Simulation summary

[PBEsol] ZrPt₃Si₂ [P6/mmm], in the ZrCo₃Si₂ lattice: mean distance to the nearest neighbour = 2.370 Å, mean distance from the Pt site to its 8 nearest neighbours = 2.371 Å
[r2SCAN] SrPbO₂ [Pmmn], in the SrSnO₂ lattice: mean distance to the nearest neighbour = 2.185 Å, mean distance from the Pb site to its 2 nearest neighbours = 2.078 Å
[HSE06] MnBeZn₂O₄ [I4̄2m], uniaxially strained by -2.4% along [110], zero transverse strain: mean distance to the nearest neighbour = 1.776 Å, shortest distance from Zn to its first shell of neighbours = 1.960 Å, longest distance from Zn to its first shell of neighbours = 1.960 Å
[r2SCAN] Ba₂MgInZn₂Ga₄ [C222], (001) plane strained biaxially by -1.5%, remaining dimensions unchanged: mean distance to the nearest neighbour = 2.802 Å, shortest distance from Ba to its first shell of neighbours = 3.423 Å, longest distance from Ba to its first shell of neighbours = 3.598 Å
[r2SCAN] Cd₄BiTeSBr [I4̄m2], in the Ca₄BiTeSBr lattice: mean distance to the nearest neighbour = 2.923 Å, mean distance from the Cd site to its 6 nearest neighbours = 3.110 Å
[r2SCAN] Ir₂Au [Fd3̄m], in the Ni₂Au lattice: mean distance to the nearest neighbour = 2.511 Å, mean distance from the Ir site to its 6 nearest neighbours = 2.374 Å
[r2SCAN] MgO [P3m1], +2.4% shear strain between [1-100] and [11-20]: mean distance to the nearest neighbour = 1.971 Å, shortest distance from O to its first shell of neighbours = 1.968 Å, longest distance from O to its first shell of neighbours = 1.995 Å
[r2SCAN] Rh₅Au [P4/mmm], in the Pt₅Au lattice: mean distance to the nearest neighbour = 2.725 Å, mean distance from the Rh site to its 12 nearest neighbours = 2.788 Å